Ca2NiCd3Ga4 intermetallic (space group P-4m2) | r²SCAN+rVV10 (remark: doubtful) | density of states within about 0.2 eV of the Fermi energy: 0.424 states/eV per atom
DyRu2BP (space group Cmcm) | PBEsol | density of states within about 0.2 eV of the Fermi energy: 1.661 states/eV per atom | spin polarisation near the Fermi level: -70.85 % | largest local spin magnetic moment μ_spin: 4.762 μ_B
LaIrGa5 intermetallic (space group P4/mmm), at the lattice parameters of LaCoGa5 | LDA | density of states within about 0.2 eV of the Fermi energy: 0.299 states/eV per atom
AlCTi2 MAX phase, -2% strain applied along the [0001] axis | HSE06 | density of states within about 0.2 eV of the Fermi energy: 0.241 states/eV per atom | strain energy per atom: 5.099 meV atom⁻¹ | tension-positive uniaxial stress: -6.061 GPa
BaCuZn2 intermetallic (space group R-3m) | r2SCAN | density of states within about 0.2 eV of the Fermi energy: 0.619 states/eV per atom | Fermi velocity averaged over the Fermi surface: 5.276 10⁵ m/s | E − E(Cmcm): 17.85 meV atom⁻¹
CaAg intermetallic (space group Pm-3m) | PBEsol | density of states within about 0.2 eV of the Fermi energy: 0.747 states/eV per atom | Fermi velocity averaged over the Fermi surface: 6.299 10⁵ m/s | Hill shear modulus: 19.23 GPa | aggregate Young's modulus Y (VRH): 50.11 GPa | elastic stiffness constant C11: 61.24 GPa | elastic stiffness constant C12: 32.90 GPa
IrPt2AgAl4 intermetallic (space group Pmmm) | HSE06 | density of states within about 0.2 eV of the Fermi energy: 0.265 states/eV per atom
zirconium niobium selenide ZrNbSe4 (space group P2/m), +1.5% strain applied along the [001] axis | HSE06 | density of states within about 0.2 eV of the Fermi energy: 0.293 states/eV per atom